Computed values

Compound & Symmetry & Case & Functional & Remark & Isotropic hyperfine constant a(²⁹Si) [MHz] & A_dip(²⁹Si) (A∥ = A_iso + 2A_dip) [MHz] \\
\hline
diamond cubic elemental silicon & Fd-3m, No. 227 & In_{Si}, charge 0, spin 1/2, about Cs symmetry, nucleus: Si with 4 Si at 2.33 to 2.36 Å, 2.33 Å from the atom with the most spin & r²SCAN on HSE06 geometries & the cell is far too small for this state; the isotropic part lacks core polarization & 1.06 & -2.01 \\
3C-SiC & F-43m & vacancy of Si, 3C polytype, charge -1, spin 3/2, about Td symmetry, nucleus: Si with 4 C at 1.89 Å, 3.46 Å from the atom with the most spin, mean of 12 alike & HSE06 & the isotropic part lacks core polarization & 0.41 & -0.15 \\